Calculated properties

| crystal | system | functional | remark | result |
|---|---|---|---|---|
| parallel bilayer of HfS2 on GaS in AbbA AbC stacking | stacking sequence read from the bottom up, capital letters denote anions, lattice-matched by strain | r²SCAN+rVV10 | not checked against measurements | E − E(AbbA BcA) 67.58 meV per unit cell; interlayer distance between facing atomic planes 3.686 Å; potential step (top vacuum minus bottom vacuum) -105.4 mV |
| parallel bilayer of PtSe2 on GaSe midway between AbbA BcA and AbbA CaB stacking | stacking sequence read from the bottom up, capital letters denote anions, lattice-matched by strain | LDA | not checked against measurements | E − E(AbbA BcA) 20.51 meV per unit cell; interlayer distance between facing atomic planes 3.066 Å; potential step (top vacuum minus bottom vacuum) -183.4 mV |
| parallel bilayer of SnS2 on GaS in AbbA AbC stacking | stacking sequence read from the bottom up, capital letters denote anions, lattice-matched by strain | HSE06-D3(BJ) on r²SCAN+rVV10 geometries | not checked against measurements; sensitive to the layer spacing, which this method didn't relax | E − E(AbbA BcA) 96.27 meV per unit cell |
| a parallel bilayer of CdI2-type PbCl2 on InSe with its upper layer shifted 5/12 of the cell's long diagonal from AbbA AbC stacking | sites lettered from the bottom, anions in capitals, strained to a common lattice, AbbA BcA is at 1/3 | r²SCAN+rVV10 | not checked against measurements | E − E(AbbA BcA) 9.40 meV per unit cell; interlayer distance between facing atomic planes 3.103 Å; potential step (top vacuum minus bottom vacuum) 72.0 mV |
| parallel two-layer stack with GaSe (AbbA sites) below and ZrS<sub>2</sub> (CaB sites) above | stacking sequence read from the bottom up, capital letters denote anions, lattice-matched by strain | LDA | not checked against measurements | E − E(AbbA BcA) 22.40 meV per unit cell; interlayer distance between facing atomic planes 3.027 Å; potential step (top vacuum minus bottom vacuum) -8.8 mV; interlayer shear mode frequency in the rigid-layer approximation 11.3 cm^-1; layer-breathing mode (LBM) frequency for rigid layers 31.4 cm^-1 |
| parallel bilayer of CdBr2 on InSe with its upper layer shifted 5/12 of the cell's long diagonal from AbbA AbC stacking | sites lettered from the bottom, anions in capitals, strained to a common lattice, AbbA BcA is at 1/3 | r²SCAN+rVV10 | not checked against measurements | E − E(AbbA BcA) 8.65 meV per unit cell; interlayer distance between facing atomic planes 3.257 Å; potential step (top vacuum minus bottom vacuum) 65.7 mV |
| parallel bilayer of SnS2 on GaSe midway between AbbA BcA and AbbA CaB stacking | stacking sequence read from the bottom up, capital letters denote anions, lattice-matched by strain | HSE06-D3(BJ) on r²SCAN+rVV10 geometries | not checked against measurements; sensitive to the layer spacing, which this method didn't relax | E − E(AbbA BcA) 25.61 meV per unit cell |
| a parallel bilayer of CdI2-type CaCl2 on InSe in AbbA CaB stacking | sites lettered from the bottom, anions in capitals, strained to a common lattice | r²SCAN+rVV10 | not checked against measurements | E − E(AbbA BcA) -3.88 meV per unit cell; interlayer distance between facing atomic planes 3.056 Å; potential step (top vacuum minus bottom vacuum) 40.5 mV; interlayer shear mode frequency in the rigid-layer approximation 18.8 cm^-1; layer-breathing mode (LBM) frequency for rigid layers 31.7 cm^-1; electron transfer from the bottom layer to the top layer -1.20 ×10¹² cm⁻² |
| parallel two-layer stack with GaSe (AbbA sites) below and SnSe<sub>2</sub> (CaB sites) above | stacking sequence read from the bottom up, capital letters denote anions, lattice-matched by strain | r²SCAN+rVV10 | not checked against measurements | E − E(AbbA BcA) 5.33 meV per unit cell; interlayer distance between facing atomic planes 3.248 Å; potential step (top vacuum minus bottom vacuum) -7.9 mV; interlayer shear mode frequency in the rigid-layer approximation 13.0 cm^-1; layer-breathing mode (LBM) frequency for rigid layers 24.4 cm^-1; electron transfer from the bottom layer to the top layer 0.37 ×10¹² cm⁻² |